Simulation summary

When oxygen adatom on the clean RuAl (110) surface (at an adsorbate coverage of 1.00 per square nanometre) is calculated with r²SCAN+rVV10, the surface preparation energy (distortion to the adsorption geometry) is 0.22 eV, the interaction energy between the deformed adsorbate and the deformed surface is -6.36 eV, the non-local van der Waals contribution to the adsorption energy is -0.10 eV, the ΔZPE of adsorption is 0.08 eV and the highest harmonic vibrational frequency of the adsorbate is 649 cm-1. When SiMe4 adsorbed on fluorinated α-Al2O3(0001), with 15.3 bridging F per nm² (undissociated, 0.73 molecules/nm²) is calculated with r²SCAN+rVV10, the surface preparation energy (distortion to the adsorption geometry) is 0.00 eV, the adsorbate strain energy (distortion/interaction analysis) is 0.00 eV, the interaction energy between the deformed adsorbate and the deformed surface is -0.28 eV and the non-local van der Waals contribution to the adsorption energy is -0.24 eV.